At the HISS level, a (V_As + 2H) defect near the Al2O3/In0.5Ga0.5As(001) interface with cation termination of the In0.5Ga0.5As (depth 2.0 Å in In0.5Ga0.5As from interface 1, upper cation-terminated In0.5Ga0.5As(001)/Al2O3 interface) (remark: one site in one model; shallow levels aren't counted; the passivant doesn't stay bonded at the defect; includes a wider rearrangement of the stack; its depth differs with its charge) shows a stable defect charge at EF − EV = 0, with EV that of In0.5Ga0.5As of 3 e and a thermodynamically stable charge state at EF = E_CBM in In0.5Ga0.5As of -1 e.